DFT results

| formula | symmetry | theory | remark | E_f [eV atom⁻¹] |
|---|---|---|---|---|
| MnCoPtCu | Pmmm | PBEsol | - | -0.06 |
| Al4C2Si | R3m | PBE | - | 0.18 |
| Sr2NbSnO6 | P4/mmm | SevenNet-0 (machine-learned potential) | - | -2.50 |
| MnFePb4 | I422 | PBEsol | - | 0.27 |
| NaLiCo2O3 | P212121 | PBE+U | - | -1.51 |
| TaSi3C2Ge2 | P3m1 | MACE-MPA-0 (machine-learned potential) | - | 0.12 |
| Mg2CoAg | P4/mmm | PET-OMat-S (machine-learned potential) | - | -0.02 |
| NbRe3S6Se2 | P3m1 | PBE+D3(BJ) | - | -0.52 |
| NiPtAsI | P3m1 | PBEsol | - | -0.05 |
| ZrTiN2 | P4/mmm | PBE | doubtful: it includes the strain energy of another functional's geometry | -1.66 |
| Au2SnTe3 | Imm2 | PBE | doubtful: it includes the strain energy of another functional's geometry | -0.10 |
| CdBeSSe | R3m | r2SCAN | doubtful: it includes the strain energy of another functional's geometry | -0.72 |
| PtAgCu4 | Pm | PBE | - | -0.02 |
| TaSbSe5 | I4mm | LDA | doubtful: it includes the strain energy of another functional's geometry | 0.26 |
| CoTiNiAl | Pmmm | r2SCAN | doubtful: it includes the strain energy of another functional's geometry | -0.49 |
| InGaO3 | R3c | LDA | - | -2.07 |